Calculated properties

Crystal & Space group & Case & Theory & Remark & Result & experiment \\
\hline
niobium subcarbide & P$\bar{3}$m1, No. 164 & P atom occupying a C lattice site, on 1 of 9 sublattice sites & DFT-PBE & - & a-axis length 3.173 Å; unit-cell edge length c 5.000 Å; average distance from the dopant site to its 6 nearest neighbors 2.348 Å; per-atom volume change ΔV/V$_{0}$ 2.765 % & - \\
Ta2NbC3 & P-3m1 & - & DFT-PBE & - & a-axis length 3.166 Å; unit-cell edge length c 7.763 Å; mass per unit volume 12.09 g cm⁻³; avg. NN distance r$_{NN}$ 2.232 Å; shortest interatomic distance d$_{min}$ 2.224 Å & - \\
InAlO$_{3}$ & R32, No. 155 & Sn atom occupying an In lattice site, doped with 12.5% tin & DFT-r2SCAN & - & a-axis length 5.204 Å; unit-cell edge length c 13.62 Å; average distance from the dopant site to its 6 nearest neighbors 2.129 Å; per-atom volume change ΔV/V$_{0}$ 0.816 % & - \\
HfZr3N4 & Pm-3m & Nb substituting for Hf, 1 in 4 & DFT-r2SCAN & - & a-axis length 4.564 Å; average distance from the dopant site to its 6 nearest neighbors 2.346 Å; per-atom volume change ΔV/V$_{0}$ -0.296 % & - \\
MnAlO3 & P-1 & - & DFT-PBE & - & a-axis length 4.809 Å; unit cell dimension b 4.945 Å; unit-cell edge length c 5.187 Å & - \\
antifluorite Li2Te & Fm-3m & - & DFT-PBEsol & - & a-axis length 6.447 Å; mass per unit volume 3.506 g cm⁻³; avg. NN distance r$_{NN}$ 2.792 Å; shortest interatomic distance d$_{min}$ 2.792 Å & a = 6.5 Å (fluorite, X-ray diffraction), density = 3.39 g/cm³ (fluorite, X-ray) \\
germanium(IV) nitride & I$\bar{4}$3d, No. 220 & C atom occupying a N lattice site, on 1 of 16 sublattice sites & DFT-PBE & - & a-axis length 6.922 Å; average distance from the dopant site to its 3 nearest neighbors 1.926 Å; per-atom volume change ΔV/V$_{0}$ 1.078 % & - \\
Al2NP & P3m1 & Mg substituting for Al (4-fold site), under +1% of biaxial strain in the (0001) plane (on the ordered crystal's own axes), 1 in 18 & DFT-PBEsol & - & a-axis length 3.490 Å; unit-cell edge length c 5.809 Å; mean shortest interatomic distance from the doping site 2.013 Å; per-atom volume change ΔV/V$_{0}$ 1.183 % & - \\
InGa$_{2}$AsSb$_{2}$ & P3m1, No. 156 & Te atom occupying a Sb lattice site (next to 1 Ga and 3 In), on 1 of 8 sublattice sites & DFT-r2SCAN & - & a-axis length 4.358 Å; unit-cell edge length c 10.66 Å; average distance from the dopant site to its 4 nearest neighbors 2.846 Å; per-atom volume change ΔV/V$_{0}$ 1.157 % & - \\
CsKO & F$\bar{4}$3m, No. 216 & - & DFT (LDA) & - & a-axis length 6.566 Å; mass per unit volume 4.412 g cm⁻³; avg. NN distance r$_{NN}$ 2.843 Å; shortest interatomic distance d$_{min}$ 2.843 Å & - \\
ordered Ge$_{0.4}$Si$_{0.6}$O$_{2}$ & C2, No. 5 & - & DFT-PBE & - & a-axis length 10.57 Å; unit cell dimension b 10.27 Å; unit-cell edge length c 7.925 Å & - \\
Sc$_{2}$SeS$_{2}$ & - & 2D sheet & DFT-PBEsol & - & a-axis length 3.716 Å; avg. NN distance r$_{NN}$ 2.556 Å; thickness excluding van der Waals radii 5.948 Å; mean S–neighbor distance (3 nearest neighbors) 2.584 Å & - \\
HgBa$_{2}$CuO$_{4}$ & P4/mmm, No. 123 & - & DFT-PBEsol & - & a-axis length 3.872 Å; unit-cell edge length c 9.621 Å & a = 3.86, c = 9.5 Å (Hg-1201) \\
ordered CdS$_{0.6}$Se$_{0.4}$ & R3m, No. 160 & - & DFT-PBEsol & - & a-axis length 4.194 Å; unit-cell edge length c 51.46 Å & - \\
ordered Hf$_{0.25}$Zr$_{0.75}$O$_{2}$ & Pmm2, No. 25 & F atom occupying an O lattice site (site 6 of 6), on 1 of 16 sublattice sites & DFT (LDA) & - & a-axis length 3.557 Å; unit cell dimension b 7.154 Å; unit-cell edge length c 5.068 Å; average distance from the dopant site to its 10 nearest neighbors 2.413 Å; per-atom volume change ΔV/V$_{0}$ 0.044 % & - \\
ilmenite-type lithium metatantalate & R$\bar{3}$, No. 148 & - & DFT-PBE & - & a-axis length 5.258 Å; unit-cell edge length c 14.48 Å & - \\
MgZn5S6 & P3m1 & Ga substituting for Zn (site 4 of 5), 20% Ga & DFT-PBEsol & doubtful & a-axis length 3.906 Å; unit-cell edge length c 18.46 Å; average distance from the dopant site to its 4 nearest neighbors 2.356 Å; per-atom volume change ΔV/V$_{0}$ 3.246 % & - \\
ordered WSe$_{1.5}$Te$_{0.5}$ & P3m1, No. 156 & - & rev-vdW-DF2 & - & a-axis length 3.359 Å; unit-cell edge length c 13.35 Å & - \\
ordered Cs$_{0.5}$Na$_{0.5}$Cl & R$\bar{3}$m, No. 166 & - & DFT-PBE & - & a-axis length 4.443 Å; unit-cell edge length c 22.73 Å; mass per unit volume 2.907 g cm⁻³; avg. NN distance r$_{NN}$ 3.090 Å; shortest interatomic distance d$_{min}$ 2.976 Å & - \\
ordered Hf$_{0.5}$Zr$_{0.5}$S$_{2}$ & P$\bar{3}$m1, No. 164 & I atom occupying a S lattice site (next to 3 Zr), on 1 of 16 sublattice sites & rev-vdW-DF2 & - & a-axis length 3.634 Å; unit-cell edge length c 12.01 Å; average distance from the dopant site to its 3 nearest neighbors 2.953 Å; per-atom volume change ΔV/V$_{0}$ 3.289 % & - \\
tungsten sulfide selenide & P$\bar{3}$m1, No. 164 & - & r2SCAN+D3(BJ) & - & a-axis length 3.231 Å; unit-cell edge length c 25.49 Å & - \\
SnGeSe2 & Pmc21 & - & rVV10 & - & a-axis length 4.081 Å; unit cell dimension b 4.577 Å; unit-cell edge length c 11.54 Å; mass per unit volume 5.383 g cm⁻³; avg. NN distance r$_{NN}$ 2.663 Å; mean Sn–neighbor distance (3 nearest neighbors) 2.836 Å & - \\
ordered Sn$_{0.5}$Si$_{0.5}$O$_{2}$ & Cmmm, No. 65 & Sb atom occupying a Sn lattice site, on 1 of 4 sublattice sites & DFT-PBEsol & - & a-axis length 6.327 Å; unit cell dimension b 6.469 Å; unit-cell edge length c 2.969 Å; average distance from the dopant site to its 6 nearest neighbors 2.078 Å; per-atom volume change ΔV/V$_{0}$ 1.767 % & - \\
ordered Na$_{0.5}$Li$_{0.5}$Ta$_{0.5}$Nb$_{0.5}$O$_{3}$ & R3, No. 146 & - & DFT-PBEsol & - & a-axis length 5.341 Å; unit-cell edge length c 13.77 Å & - \\